Simulation summary

According to r²SCAN molecular dynamics, the recoil ejection of HfCl from the surface of monoclinic HfO2(-111), bare before 3.1 nm⁻² of HCl was added (25.35 eV recoil of HfCl as a whole along the outward surface normal, 5 Hf-O bonds to the surface, Hf 2.47 Å below the highest atom, 1.31 nm² cell, 0 K, single trajectory, departing fragment = kicked atoms plus any ligands still attached, minus any atoms that broke away) has a sum of the atomic-sphere magnetic moments of the departing fragment at 98.8 fs of 0.00 μ_B, a sum of the atomic-sphere magnetic moments of the departing fragment at 119.8 fs of 0.00 μ_B, a sum of the atomic-sphere magnetic moments of the departing fragment at 143.8 fs of 0.00 μ_B, a sum of the atomic-sphere magnetic moments of the departing fragment at 173.8 fs of 0.00 μ_B, a sum of the atomic-sphere magnetic moments of the departing fragment at 205.3 fs of 0.00 μ_B and a sum of the atomic-sphere magnetic moments of the departing fragment at 238.3 fs of 0.00 μ_B.